First-principles data

- tetragonal LuAu4 (I4/m): DFT-r2SCAN cell parameter a 6.702 angstrom, unit-cell parameter c 4.127 angstrom
- orthorhombic KC8 (Fddd), axes labelled in order of increasing length, a to c: DFT-r2SCAN cell parameter a 4.953 angstrom, cell length b 8.579 angstrom, unit-cell parameter c 21.206 angstrom [expt.: a = 4.95, c = 21.38 Å (on the paper's own axes)]
- polar o-HfO2 with 12.5% of the cations replaced by In and 3.12% of the O sites left vacant as compensation, fully relaxed Hf28In4O62 supercell, one special quasi-random structure: DFT-PBEsol (remark: not checked against measurements) a-axis lattice constant 5.231 angstrom, b-axis lattice constant 5.042 angstrom, c lattice parameter 5.073 angstrom
- AlN in the flat-layer P6_3/mmc-type hexagonal structure (planarity imposed), 41.7% of cation sites occupied by In, fully relaxed Al28In20N48 supercell, one special quasi-random structure: DFT-PBEsol (remark: not checked against measurements) a-axis lattice constant 3.470 angstrom, c lattice parameter 4.564 angstrom
- Y,Sc-codoped polar orthorhombic (Pca2_1) ZrO2 with Y on 3.12% and Sc on 3.12% of the cation sites and compensating vacancies on 1.56% of the O sites, fully relaxed Zr30YScO63 supercell, one special quasi-random structure: DFT-r2SCAN (remark: not checked against measurements) a-axis lattice constant 5.286 angstrom, b-axis lattice constant 5.081 angstrom, c lattice parameter 5.118 angstrom
- zinc blende ZnO with Cd on 4.17% of the cation sites, stress-free, one quasi-random Zn46Cd2O48 cell: DFT-r2SCAN (remark: not checked against measurements) a-axis lattice constant 4.573 angstrom
- zinc blende ZnO with Be on 4.17% of the cation sites, stress-free, one quasi-random Zn46Be2O48 cell: r2SCAN+rVV10 (remark: not checked against measurements) a-axis lattice constant 4.506 angstrom
- w-Al0.67Sc0.33N with Zn at 6.25% of the metal sites and charge-balancing vacancies at 2.08% of the N sites, fully relaxed Al29Sc16Zn3N47 supercell, one special quasi-random structure: DFT-HSE06 (remark: not checked against measurements) a-axis lattice constant 3.279 angstrom, c lattice parameter 5.007 angstrom
- rock-salt AlN with 18.8% Zr substitution and 6.25% compensating cation vacancies (both per cation site), fully relaxed Al36Zr9N48 supercell, one special quasi-random structure: DFT-r2SCAN (remark: not checked against measurements) a-axis lattice constant 4.194 angstrom
- Al0.67Sc0.33N in the flat-layer P6_3/mmc-type hexagonal structure (planarity imposed), 8.33% of cation sites occupied by Ga, film constrained in plane to the (0001) net of the wurtzite phase, equibiaxial strain -2%, alloy modeled by one Al28Sc16Ga4N48 SQS: DFT (LDA) (remark: not checked against measurements) a-axis lattice constant 3.183 angstrom, c lattice parameter 4.544 angstrom
- zinc blende AlN with Be on 4.17% of the cation sites and O on 4.17% of the anion sites, stress-free, one quasi-random Al46Be2N46O2 cell: DFT-PBEsol (remark: not checked against measurements) a-axis lattice constant 4.363 angstrom
- (Zn, Si)-codoped w-AlN with Zn on 16.7% and Si on 16.7% of cation sites, (0001) growth plane, +3% biaxial strain, disorder represented by a single quasi-random Al32Zn8Si8N48 supercell: DFT-PBEsol (remark: not checked against measurements) a-axis lattice constant 3.198 angstrom, c lattice parameter 4.914 angstrom
- rutile-type TiO2 with 1 Be and 1 W substituted on the Ti sublattice per 8-formula-unit cell, minimum-energy configuration among those examined, no residual stress, sp. gr. P1, rutile parent-cell axes (a ≤ b): DFT (LDA) (remark: not checked against measurements; the rutile cell is partly reconstructed) a-axis lattice constant 4.552 angstrom, b-axis length 4.647 angstrom, unit cell parameter c 2.899 angstrom, volume per formula unit 30.66 Å^3, max. cell-angle deviation from 90° 0.4 degrees
- Sr-site-substituted SrTiO3 in the perovskite structure (7 Ba per 8 f.u.), one quasi-random supercell, stress: none, space group: R3m, pseudocubic axes: a ≤ b ≤ c: DFT (LDA) (remark: not checked against measurements) a-axis lattice constant 3.936 angstrom, b-axis length 3.936 angstrom, unit cell parameter c 3.936 angstrom, volume per formula unit 60.98 Å^3, mean interoctahedral B–X–B bond angle 174.5 degrees, max. cell-angle deviation from 90° 0.1 degrees
- (100)-oriented TiO2/ZrO2 superlattice in the rutile structure, P2 structure, 5/1 cation layers per period, no external stress, axes as in undistorted rutile: DFT (LDA) (remark: not checked against measurements; the rutile cell can't hold a distortion that may lower it; its symmetry isn't settled) a-axis lattice constant 4.598 angstrom, b-axis length 4.586 angstrom, unit cell parameter c 2.978 angstrom, volume per formula unit 31.39 Å^3, max. cell-angle deviation from 90° 0.1 degrees
- Al0.75Sc0.25N in the flat-layer P6_3/mmc-type hexagonal structure (planarity imposed), 8.33% of cation sites occupied by La, film constrained in plane to the (0001) net of the wurtzite phase, equibiaxial strain +1%, alloy modeled by one Al32Sc12La4N48 SQS: r2SCAN+rVV10 (remark: not checked against measurements) a-axis lattice constant 3.325 angstrom, c lattice parameter 4.635 angstrom